Computed values

r²SCAN+rVV10 gives a Fe_{Mn} center (5-fold site) in tetragonal Mn₃N₂ (space group P4/mmm) (1/24 substitution) a density of states N(E) averaged over approximately EF ± 0.4 eV of 0.330 states/eV per atom, a spin polarization P close to the Fermi level of 8.18 %, a net magnetic moment of the simulation cell (spin only) of 0.551 μ_B and a highest spin magnetic moment among all atomic sites of 3.565 μ_B.
DFT-r2SCAN gives a (10-10) film of CrRh2 (about 12 Å thick, with Pd for the outermost Rh) (remark: doubtful) a work function of 4.75 eV.
DFT-PBEsol gives a V_{O} (q = 0) center (site 3 of 4) in monoclinic BaNpP₂O₈ (space group C2/c) (48-site supercell) a net magnetic moment of the simulation cell (spin only) of 12 μ_B and a highest spin magnetic moment among all atomic sites of 2.668 μ_B.
DFT-PBEsol gives the (101) surface of Mg4Pd5Au (space group P4/mmm) (12.6 Å film) a specific surface energy of 1.57 J m⁻².